Computed values

Task: estimate the PBEsol result for substitutional Au on the Co site (AuCo) (next to 6 Co, 2 Ni and 4 Pd) in Co3PdNi4 [No. 25] (1 in 12).
Answer: ΔE_sub 0.5 eV

Q: What does r2SCAN+SOC give for Ge substituting for C (site 3 of 3) in Ti8C4O3 [C2/m] (1 in 8) (remark: doubtful: it includes the strain energy of another functional's geometry)?
A: The ΔE_sub is 4.2 eV.

Task: estimate the MACE-MPA-0 (machine-learned potential) result for substitutional Sb on the Zn site (SbZn) (12-fold site) in Zr3Zn3N [No. 227] (1 in 12).
Answer: ΔE_sub 0.0 eV

Q: What does HSE06 give for substitutional Zr on the Ca site (ZrCa) in BaCaZnIn [No. 216] (1 in 8) (remark: doubtful)?
A: The ΔE_sub is 1.1 eV.

Task: estimate the PET-OMat-S (machine-learned potential) result for substitutional Zn on the Ag site (ZnAg) in Au3AgSn3 [No. 148] (1 in 4).
Answer: ΔE_sub 0.0 eV

Q: What does TM give for substitutional S on the Te site (STe) (site 1 of 3) in Sc4SiTe3 [No. 13] (1 in 12) (remark: doubtful: it includes the strain energy of another functional's geometry)?
A: The ΔE_sub is -1.3 eV.

Task: estimate the mBEEF result for Sr substituting for K in KTlCl2 [P4/mmm] (1 in 8).
Answer: ΔE_sub 0.1 eV

Task: estimate the PET-OMat-S (machine-learned potential) result for Sc substituting for V (next to 4 Se and 2 Te) in Mo2V2Se7Te [Cm] (1 in 4) (remark: doubtful: it includes the strain energy of another functional's geometry).
Answer: ΔE_sub -0.6 eV

Q: What does r2SCAN+rVV10 give for Sn substituting for Al in CoPtNiAl [Cm] (1 in 9) (remark: doubtful: it includes the strain energy of another functional's geometry)?
A: The ΔE_sub is 1.7 eV.

Task: estimate the PET-OMat-S (machine-learned potential) result for substitutional P on the Se site (PSe) (next to 1 Cd and 3 Hg) in Cd2Hg2Se3Te [No. 156] (1 in 12).
Answer: ΔE_sub 1.1 eV

Task: estimate the r2SCAN result for substitutional Pt on the Ni site (PtNi) in ZrNiSi [No. 129] (1 in 8).
Answer: ΔE_sub -0.4 eV

Q: What does r2SCAN give for substitutional Mg on the Ca site (MgCa) (site 1 of 2) in NaCa2AgBr6 [No. 146] (1 in 6)?
A: The ΔE_sub is 2.0 eV.

Task: estimate the r2SCAN result for substitutional Tl on the Sn site (TlSn) in SnGaF5 [No. 15] (1 in 4) (remark: doubtful: it includes the strain energy of another functional's geometry).
Answer: ΔE_sub 1.5 eV

Q: What does MACE-MPA-0 (machine-learned potential) give for substitutional Lu on the Ag site (LuAg) in chalcopyrite silver gallium telluride (1 in 8)?
A: The ΔE_sub is -1.1 eV.

Task: estimate the r2SCAN result for substitutional In on the Pd site (InPd) (site 4 of 5) in TaFePd14 [No. 123] (1 in 28).
Answer: ΔE_sub -0.7 eV

Q: What does SG4 give for substitutional In on the Hg site (InHg) in ordered Hg0.25Zn0.75S [No. 215] (1 in 4)?
A: The ΔE_sub is 0.3 eV.

Q: What does HSE06 give for Si substituting for Sn in Sr2SnO4 [P42/ncm] (1 in 4)?
A: The ΔE_sub is -2.8 eV.

Q: What does r2SCAN give for V substituting for As (6-fold site) in α-As2Te3 [C2/m] (1 in 12) (remark: doubtful: it includes the strain energy of another functional's geometry)?
A: The ΔE_sub is -1.3 eV.

Task: estimate the rev-vdW-DF2 result for substitutional Cd on the Ga site (CdGa) in La3Ni4Ga2 [No. 12] (1 in 6) (remark: doubtful: it includes the strain energy of another functional's geometry).
Answer: ΔE_sub 1.0 eV

Task: estimate the LDA result for substitutional C on the N site (CN) (site 1 of 2) in ScZr5N6 [No. 12] (1 in 18) (remark: doubtful: it includes the strain energy of another functional's geometry).
Answer: ΔE_sub 2.5 eV

Q: What does HSE06 give for Zr substituting for Sc in Sc3Ir2CoSn3 [P-62m] (1 in 9)?
A: The ΔE_sub is 0.0 eV.

Task: estimate the vdW-DF-cx result for substitutional As on the Sn site (AsSn) (10-fold site) in Pd2AgSn4 [No. 166] (1 in 16) (remark: doubtful: it includes the strain energy of another functional's geometry).
Answer: ΔE_sub 0.4 eV

Task: estimate the mBEEF result for substitutional Se on the As site (SeAs) (site 3 of 4) in Ga6Al2As7Sb [No. 25] (1 in 14) (remark: doubtful: it includes the strain energy of another functional's geometry).
Answer: ΔE_sub 0.8 eV

Q: What does r2SCAN+SOC give for Nb substituting for Sc (site 3 of 3) in YSc3Cu4 [P4/mmm] (1 in 12)?
A: The ΔE_sub is 1.2 eV.